{"formula": "α-cristobalite SiO2(101) surface with 4.9 single silanol groups per nm²", "case": "band of the O-H stretch of hydrogen-bonded OH bonded to Si (one mode per cell) at the reacting site after the step O-SiMe3* + ZrCl4 → O-ZrCl3* + SiMe3Cl (earlier: SiMe3(NMe2) binds at O-H and loses NMe2 as HNMe2), simulation cell of 1.6 nm²", "xc": "rev-vdW-DF2", "remark": "such values missed their lab check in r2SCAN+rVV10; the product may have lower forms", "harmonic wavenumber [cm-1]": 3475}
{"formula": "H-terminated Si(100)-(2×1) (one H per dimer atom)", "case": "band of the bend of CH bonded to two C and Hf (the 6th highest in wavenumber of 6 such; 2 modes per cell) at the reacting site after the step Si-H* + Hf(MeCp)2Me(OMe) → Si-Hf(MeCp)2(OMe)* + CH4, simulation cell of 1.2 nm²", "xc": "r2SCAN+rVV10", "remark": "the product may have lower forms", "harmonic wavenumber (intensity-weighted mean) [cm-1]": 805, "harmonic wavenumber with D in place of H [cm-1]": 614}
{"formula": "bare beta-Si3N4 (0001)", "case": "band of the symmetric Si-C stretch of CH3 bonded to Si (one mode per cell) at the reacting site after the step SiMe3(NMe2) → SiMe3* + NMe2*, simulation cell of 1.5 nm²", "xc": "rev-vdW-DF2", "remark": "such values missed their lab check in r2SCAN+rVV10; the product may have lower forms", "harmonic wavenumber [cm-1]": 670}